- diffusion of subsurface H toward the Rh(111) surface, 6 H adatoms per cell (10.6 nm⁻²), the most weakly bound one resurfacing from its preferred site at most 2.15 Å deep to its preferred surface site while the rest remain adsorbed: RPBE on rescaled rev-vdW-DF2 geometries (remark: not checked against measurements) overall activation barrier Ea (not ZPE-corrected) 0.11 eV
- F out-diffusion at the stepped Mo(321) surface, 1.8 F nm⁻², initial state: lowest-energy site 2.15–4.3 Å deep, final state: lowest-energy site ≤ 2.15 Å deep: RPBE on rescaled rev-vdW-DF2 geometries (remark: not checked against measurements) overall activation barrier Ea (not ZPE-corrected) 0.20 eV
- Si(111) terminated with one H per outermost Si atom, etch step (*Si)SiI3 + H(g) → *Si• + SiHI3(g) (H• breaking the last Si-Si back bond), cell area 1.15 nm²: HSE06-D3(BJ)//r²SCAN+rVV10 with a ωB97M-V cluster correction (remark: r2SCAN+rVV10 missed its lab check on barriers; no saddle was found; semilocal DFT tends to lower or remove radicals' barriers; the barrier from the intact adsorbed state is unknown) overall energy barrier, desorption included (largest energy rise from any state to any later state) 0.61 eV
- (2×1) Ge(100) with one bromine atom chemisorbed on each atom of the surface dimers, etch step (*Ge)GeBr3 → *GeBr + GeBr2(g) (GeBr2 leaving; once the site has reacted with 2 Br2), in-plane cell area of 1.28 nm²: RPBE//r²SCAN+rVV10 (remark: r2SCAN+rVV10 missed its lab check on barriers; includes the strain of a crowded layer; other bonds change too) overall activation energy (maximum energy rise from any state to any later state, desorption included) 0.17 eV
- α-quartz SiO2(10-10) with 7.6 vicinal silanols per nm², etch step (*O)3Si(OH) + HF(g) + NH3(g) → (*O)2SiF(OH) + *OH + NH3(g) (HF breaking the Si-O back bond, with NH3 as the proton's relay), 1.31 nm² cell: HSE06-D3(BJ)//r²SCAN+rVV10 (remark: r2SCAN+rVV10 missed its lab check on barriers; a better way to the gas may need less) overall activation energy (maximum energy rise from any state to any later state, desorption included) 1.80 eV
- F-covered W(110) (3.5 F atoms per nm² on the terrace), etch step *WF2 + *F → WF3(g) (the W is an adatom, and takes F from the terrace), cell area 1.13 nm²: RPBE//r²SCAN+rVV10 (remark: not checked against measurements; a higher saddle may lie on the way; a lower path may exist; the open-shell product is less sure) overall energy barrier, desorption included (largest energy rise from any state to any later state) 4.00 eV
- F-covered Pt(111) (8.4 F atoms per nm² on the terrace), etch step *PtF3 + *F → PtF4(g) (the Pt is an adatom, and takes F from the terrace), cell area 1.07 nm²: r²SCAN+rVV10 (remark: not checked against measurements; a higher saddle may lie on the way; the open-shell product is less sure) overall energy barrier, desorption included (largest energy rise from any state to any later state) 2.49 eV
- O diffusion into the Si-terminated (112) surface of tetragonal MoSi₂, 4 O adatoms per cell (4.8 per nm²), the least tightly bound one going from its lowest-energy adsorbed state to its lowest-energy absorbed state up to 2.15 Å deep, the rest staying on the surface: rev-vdW-DF2 (remark: not checked against measurements; a lower route may have been missed) overall activation barrier Ea (not ZPE-corrected) 2.53 eV, zero-point energy correction to the barrier -0.02 eV, attempt frequency ν0 (T = 300 °C) 6.4e+12 s⁻¹
- hydroxylated monoclinic ZrO₂(1̄11) with 4.5×10¹⁴ cm⁻² bridging OH groups, reaction O-H* + Hf(NEtMe)4 → O-Hf(NEtMe)3* + HNEtMe (first ligand exchange), surface supercell of 1.33 nm²: RPBE//r²SCAN+rVV10 (remark: r2SCAN+rVV10 missed its lab check on barriers) overall activation energy, largest rise from any state to a later one, with desorption included 1.66 eV
- N diffusion toward the bulk at the Al-terminated RuAl(100) surface, 1.4 × 10¹⁴ N atoms/cm², migration from the most favorable site no deeper than 2.15 Å to the most favorable one 2.15–4.3 Å deep: RPBE on rescaled rev-vdW-DF2 geometries (remark: not checked against measurements) overall activation barrier Ea (not ZPE-corrected) 1.68 eV
- Cl-covered Co(0001) (7.1 Cl atoms per nm² on the terrace), etch step *CoCl + *Cl → CoCl2(g) (the Co is an adatom, and takes Cl from the terrace), cell area 0.84 nm²: r²SCAN+rVV10 (remark: not checked against measurements; the open-shell product is less sure) overall energy barrier, desorption included (largest energy rise from any state to any later state) 2.36 eV
- outward transport of oxygen atoms at the Al₃Ta (110) facet terminated by aluminum, 1.4 O atoms/nm², from the most stable subsurface site within 2.15 Å of the surface to the most stable surface site: BEEF-vdW on rescaled rev-vdW-DF2 geometries (remark: not checked against measurements) overall activation barrier Ea (not ZPE-corrected) 0.61 eV